r2SCAN predicts that Sr2Ni5Zn12 (R-3m) has a formation energy from the elements of -0.2 eV per atom. r2SCAN gives Ti₂PtAl₃(131) surface (Cmmm) an E_ads(O) from r2SCAN of -2.942 eV. r2SCAN gives BiZrO₄(011̄) surface (P1̄) an ionization potential (IP) of 6.1 eV. r2SCAN predicts that TiVRe₂(221) surface (Fm3̄m) has a work function Φ of 4.2 eV. r²SCAN+U predicts that V₆O₁₁(103) surface (P1̄) has an adsorption energy for NH₃ bound to a cationic metal or metalloid centre of -1.33 eV and an adsorption energy difference (H₂O minus NH₃) at a metal or metalloid cation site of 0.18 eV. r2SCAN gives KSi3As3 (Pbam) a ρ of 3.23 g/cm3, an energy relative to competing phases of -54 meV per atom and a cohesive energy Ec of 3.68 eV per atom. r2SCAN predicts that Zr2Ta2C3 (R-3m) has a formation energy from the elements of -0.9 eV per atom. HSE06 gives Sb(N3)3 (R-3) a calculated band gap of 3.6 eV.